Calculated properties

| Formula | System | Theory | Remark | Result |
|---|---|---|---|---|
| amorphous In-Ga-Zn-O (In:Ga:Zn = 2:1:1) | Zn atom (with a share of the trapped electrons; neighbours O at 1.93, 1.94 and 2.04 Å; nearest metal Zn at 2.83 Å; 1.55 Å from the defect) at an O vacancy (charge 0; the missing O was bonded to 3 In and 1 Zn; nearest metals Zn at 1.5 Å, In at 2.1 Å, In at 2.1 Å, In at 2.6 Å and In at 3.5 Å) | r2SCAN meta-GGA | such values missed their lab check; a learned potential made the glass; it may ionize in a larger cell | quadrupole coupling C_Q of ⁶⁷Zn -17.1 MHz; field-gradient asymmetry η 0.71 |
| Cl atom transfer from adsorbed NiCl2 to the Al-terminated Ni2Al3(10-11) surface, leaving NiCl* | - | harmonic transition-state theory on r2SCAN+rVV10//rev-vdW-DF2 | the same calculation in rev-vdW-DF2 missed its lab check on barriers; it probably has a faster way to split | log10 of the forward rate constant in s⁻¹ (200 °C) 10.4; log10 of the forward rate constant in s⁻¹ (300 °C) 10.8; log10 of the forward rate constant in s⁻¹ (400 °C) 11.0; log10 of the backward rate constant in s⁻¹ (300 °C, per site at unit coverages) 9.4; log10 of the reaction probability per collision from the gas (300 °C) 0.0 |
| orthorhombic Pmc2₁ MgZnO2 with F at 1.3×10²¹ cm⁻³ on 3.12% of O sites | ordered alloy, periodic array of neutral dopants, site beside 2 Mg and 2 Zn, at the undoped r2SCAN lattice, site symmetry m, no spin-orbit coupling | r2SCAN meta-GGA | the same calculation in HSE06 missed its lab check; another form is close in energy, and other methods may prefer it | optical effective mass along a (undoped host with as many electrons in rigid bands) 0.496 m_e; optical effective mass along b (undoped host with as many electrons in rigid bands) 0.516 m_e; optical effective mass along c (undoped host with as many electrons in rigid bands) 0.505 m_e |
| amorphous In-Ga-Zn-O (In:Ga:Zn = 2:3:1) | Ga atom (bonded to 4 O; 2.40 Å from the defect) at an O vacancy (charge +2; the missing O was bonded to 1 In and 2 Ga; nearest metals Ga at 2.3 Å, Ga at 2.4 Å, In at 2.6 Å, Zn at 2.8 Å and Ga at 3.1 Å) | r2SCAN meta-GGA | not checked against measurements; a learned potential made the glass; includes a lasting rearrangement of the glass; without the cell's charged background, about 0.2 eV higher per unit of positive charge; with the core hole its sign may differ | initial-state Ga 1s binding-energy shift (relative to its element's mean in the defect-free film) -0.10 eV; initial-state Ga 1s binding-energy shift (relative to the same atom without the defect) -0.01 eV |
| pristine (100) facet of TiN | one impact of a neutral 25 eV O atom, incident along the normal, aimed at a point 0.1 Å from the highest Ti atom, on a line that passes 0.10 Å from Ti 0.2 Å below the top and 0.10 Å from N 2.2 Å below the top, slab at 0 K, depths below the host's highest atom, negative above it | r2SCAN molecular dynamics | the pseudopotentials make the closest collision's repulsion too high; one trajectory, not a mean | kinetic energy of the slab (at 23.7 fs) 9.94 eV; kinetic energy of the slab (at 65.3 fs) 6.73 eV; kinetic energy of the slab (at 148.9 fs) 6.42 eV |
| α-cristobalite SiO2(101) with 4.9 single silanols per nm² | band of the O-H stretch of weakly hydrogen-bonded OH bonded to Si (the higher in wavenumber of 2 such; one mode per cell) at the reacting site before the step Mg-O-H* + Hf(NMe2)4 → Mg-O-Hf(NMe2)3* + HNMe2 (earlier: MgCp2 binds at O-H and loses Cp as CpH, then H2O replaces the grafted group's Cp with OH, releasing CpH), 1.6 nm² cell | r2SCAN+rVV10 | not checked against measurements; other bonds also changed, which the equation doesn't show | infrared intensity (per cell, field normal to the surface) 12 km/mol |
| bromellite (BeO) | interstitial chromium | DD-RSH-CAM | a lower state may be missing; a further charge may be stable; this method missed its lab check | lowest stable charge -4 e |
| Si0.5Ge0.5(100)(2×1) with two H per dimer (one on each atom) | etch step (*Si)Ge(OH)3 + H2O(g) + H2O(g) → *SiH + Ge(OH)4(g) + H2O(g) (H2O breaking the last Ge-Si back bond, with a second H2O as the proton's relay; once the site has reacted with 2 H2O), at the Ge that starts bonded to O at 1.78, O at 1.79, O at 1.80 and Si at 2.39 Å, whose 2.39 Å bond breaks, 1.22 nm² cell | transition-state theory on rev-vdW-DF2//r2SCAN+rVV10 | r2SCAN+rVV10 missed its lab check on barriers; a lower path may exist; one random arrangement of the alloy; this method's largest rise lies between other states | log10 of the rate constant of crossing the barrier in s⁻¹ (from the adsorbed state, 25 °C) -19.5; log10 of the rate constant of crossing the barrier in s⁻¹ (from the adsorbed state, 250 °C) -6.0; log10 of the rate constant of crossing the barrier in s⁻¹ (from the adsorbed state, 600 °C) 1.2 |